Formula, Symmetry, Method, Result
Ti3MoCu2, P4/mmm, DFT (PBEsol), elastic constant C33 181.4 GPa; elastic constant C44 52.01 GPa; Poisson's ratio (Hill average) 0.360; longitudinal speed of sound in a polycrystal 5.532 km/s; transverse speed of sound in a polycrystal 2.587 km/s; elastic Debye temperature 355.9 K
CaAg2GeSi, I4mm, DFT (PBEsol), elastic constant C33 149.7 GPa; elastic constant C44 42.01 GPa; Poisson's ratio (Hill average) 0.301; longitudinal speed of sound in a polycrystal 4.671 km/s; transverse speed of sound in a polycrystal 2.493 km/s; elastic Debye temperature 309.9 K
Ti2MoGe2, P4/mbm, DFT (PBEsol), elastic constant C33 239.1 GPa; elastic constant C44 119.2 GPa; Poisson's ratio (Hill average) 0.275; longitudinal speed of sound in a polycrystal 6.318 km/s; transverse speed of sound in a polycrystal 3.520 km/s; elastic Debye temperature 470.6 K
Rb2KCu3As2, R-3m, DFT (PBEsol), elastic constant C33 48.44 GPa; elastic constant C44 11.03 GPa; Poisson's ratio (Hill average) 0.342; longitudinal speed of sound in a polycrystal 2.892 km/s; transverse speed of sound in a polycrystal 1.417 km/s; elastic Debye temperature 160.4 K
Ta5W4Al, P4/mmm, DFT (PBEsol), elastic constant C33 365.7 GPa; elastic constant C44 81.64 GPa; Poisson's ratio (Hill average) 0.335; longitudinal speed of sound in a polycrystal 4.599 km/s; transverse speed of sound in a polycrystal 2.289 km/s; elastic Debye temperature 300.3 K
GaAl3BAs5, R3m, DFT (PBEsol), elastic constant C33 167.8 GPa; elastic constant C44 38.57 GPa; Poisson's ratio (Hill average) 0.265; Vickers hardness (empirical estimate) 6.506 GPa; longitudinal speed of sound in a polycrystal 5.634 km/s; transverse speed of sound in a polycrystal 3.185 km/s
PdNi2Zn3, P4/mmm, DFT (PBEsol), elastic constant C33 192.5 GPa; elastic constant C44 112.6 GPa; Poisson's ratio (Hill average) 0.327; longitudinal speed of sound in a polycrystal 5.229 km/s; transverse speed of sound in a polycrystal 2.652 km/s; elastic Debye temperature 384.1 K
Pd5Zn2Al, I4/mmm, DFT (PBEsol), elastic constant C33 212.3 GPa; elastic constant C44 91.27 GPa; Poisson's ratio (Hill average) 0.348; longitudinal speed of sound in a polycrystal 5.044 km/s; transverse speed of sound in a polycrystal 2.436 km/s; elastic Debye temperature 338.3 K
AlGaPbBr6, R3, r2SCAN+D3(BJ), elastic constant C33 17.40 GPa; elastic constant C44 3.50 GPa; energy of mixing from Ga2PbBr6 and Al2PbBr6 in the R3 structure -18.73 meV/atom; Poisson's ratio (Hill average) 0.282
HfCo2Ga, P63/mmc, hybrid DFT (HSE06), elastic constant C33 277.9 GPa; elastic constant C44 75.96 GPa; Poisson's ratio (Hill average) 0.336
YSiGeTaO8, I-4m2, DFT (PBEsol), elastic constant C33 486.8 GPa; elastic constant C44 75.83 GPa; highest zone-centre vibration of the computed cell 906.7 cm⁻¹; energy of mixing from YSi2TaO8 and YGe2TaO8 in the I-4m2 structure 10.25 meV/atom; Poisson's ratio (Hill average) 0.313; longitudinal speed of sound in a polycrystal 7.290 km/s
Mn2Fe5Co, R3m, DFT (r2SCAN), elastic constant C33 655.2 GPa; elastic constant C44 146.1 GPa; Poisson's ratio (Hill average) 0.268; longitudinal speed of sound in a polycrystal 7.637 km/s; transverse speed of sound in a polycrystal 4.299 km/s; elastic Debye temperature 660.0 K